{"formula": "Tl3PbCd2F9", "sg": "P-3m1", "xc": "DFT (r2SCAN)", "nearest neighbours (Cd–F) [Å]": 2.17, "nearest neighbours (Pb–F) [Å]": 2.41, "nearest neighbours (Tl–F) [Å]": 2.84}
{"formula": "cubic ReSrF6", "sg": "Fm-3m", "xc": "DFT (r2SCAN)", "electron density of states mass [m_e]": 6.9, "effective density of conduction states at 300 K [per cm³]": 4.5e+20, "distance to the next conduction band of its spin [eV]": 0.01, "hole mass [m_e]": 16, "hole density of states mass [m_e]": 13, "effective density of valence states at 300 K [per cm³]": 1.1e+21}
{"formula": "monoclinic GaCo4Y4", "sg": "C2/m", "xc": "DFT (r2SCAN)", "remark": "metallic, and in good metals electrons carry most of the heat", "bulk over shear modulus": 2.83, "longitudinal sound speed [km/s]": 4.33, "transverse sound speed [km/s]": 2.12, "mean sound speed [km/s]": 2.38, "Debye temperature [K]": 263, "minimum lattice thermal conductivity [W/(m K)]": 0.66}
{"formula": "CsMnRuCl6", "sg": "P312", "xc": "r2SCAN+U+rVV10", "magnetic moment [μB per atom]": 0.44}
{"formula": "Zr6FeIn2", "sg": "P-62m", "xc": "DFT (r2SCAN)", "mean Bader charge (Zr) [e]": 0.88, "mean Bader charge (Fe) [e]": -2.15, "mean Bader charge (In) [e]": -1.58}
{"formula": "tetragonal Pt4Ni3Fe", "sg": "I4/mmm", "xc": "DFT (r2SCAN)", "formation energy [eV per atom]": -0.22}
{"formula": "monoclinic NpU2Cs3Se6", "sg": "C2/m", "xc": "hybrid DFT (HSE06)", "calculated least direct gap [eV]": 0.75}
{"formula": "CaZn2Sn2", "sg": "P4/nmm", "xc": "DFT (r2SCAN)", "states at the Fermi level [per eV per atom]": 0.20}
{"formula": "tetragonal AlMn2B2", "sg": "P4/mbm", "xc": "DFT (r2SCAN)", "formation energy [eV per atom]": -0.36}
{"formula": "trigonal Ga2Ir2ScLa", "sg": "P-3m1", "xc": "DFT (r2SCAN)", "formation energy [eV per atom]": -0.88}
{"formula": "tetragonal Al3MgSc12", "sg": "P4/mmm", "xc": "DFT (r2SCAN)", "electrons per atom (filled shells, Sc 3d)": 1.9, "band centre from the Fermi level (filled shells, Sc 3d) [eV]": -1.01, "electrons per atom (filled shells, Al 3p)": 2.8, "band centre from the Fermi level (filled shells, Al 3p) [eV]": -1.81}
{"formula": "stannite SnZnAg2Te4", "xc": "r2SCAN+rVV10", "mean Bader charge (Ag) [e]": 0.12, "mean Bader charge (Zn) [e]": 0.59, "mean Bader charge (Sn) [e]": 0.82, "mean Bader charge (Te) [e]": -0.42}
{"formula": "cubic PdNi4Mo", "sg": "F-43m", "xc": "DFT (r2SCAN)", "magnetic moment [μB per atom]": 0.18}
{"formula": "cubic GaFe4Ti", "sg": "F-43m", "xc": "DFT (r2SCAN)", "calculated band gap [eV]": 0.00}
{"formula": "tetragonal GaPt6Cr", "sg": "P4/mmm", "xc": "DFT (r2SCAN)", "formation energy [eV per atom]": -0.39}
{"formula": "monoclinic C2H5BrN6PbS", "sg": "P21/c", "xc": "DFT (r2SCAN)", "r2SCAN gap without the coupling [eV]": 3.45}
{"formula": "orthorhombic Ga2CuNi5", "sg": "Pbam", "xc": "DFT (r2SCAN)", "mean Bader basin volume (Ni) [Å³]": 11.3, "mean Bader basin volume (Cu) [Å³]": 11.0, "mean Bader basin volume (Ga) [Å³]": 11.1}
{"formula": "monoclinic Ga11PdCa", "sg": "C2/m", "xc": "DFT (r2SCAN)", "mean Bader basin volume (Ca) [Å³]": 15.3, "mean Bader basin volume (Pd) [Å³]": 18.9, "mean Bader basin volume (Ga) [Å³]": 18.6}
{"formula": "hexagonal Sn3Hf5", "sg": "P63/mcm", "xc": "DFT (r2SCAN)", "field gradient Vzz (Sn) [×10²¹ V/m²]": 10.4, "field gradient's asymmetry (Sn)": 0.92}
{"formula": "Ca2Ga3Al", "sg": "Cm", "xc": "DFT (r2SCAN)", "elastic constant (C46) [GPa]": 3.0}
{"formula": "monoclinic AgLa2Si2", "sg": "C2/m", "xc": "DFT (r2SCAN)", "bulk modulus [GPa]": 71}
{"formula": "tetragonal Al4Mg8Ca", "sg": "I4/mmm", "xc": "DFT (r2SCAN)", "electrons outside the atoms per formula unit": 0.72}
{"formula": "Sc12Co6Ga", "sg": "Im-3", "xc": "DFT (r2SCAN)", "electrons per atom (filled shells, Sc 3d)": 1.9, "band centre from the Fermi level (filled shells, Sc 3d) [eV]": -1.43, "electrons per atom (filled shells, Co 3d)": 8.0, "band centre from the Fermi level (filled shells, Co 3d) [eV]": -1.90, "electrons per atom (filled shells, Ga 4s)": 1.3, "band centre from the Fermi level (filled shells, Ga 4s) [eV]": -6.09}
{"formula": "rhombohedral AuNiS2", "sg": "R-3m", "xc": "DFT (r2SCAN)", "wavelength (dip in reflectance) [nm]": 410, "reflectance (dip in reflectance) [%]": 33}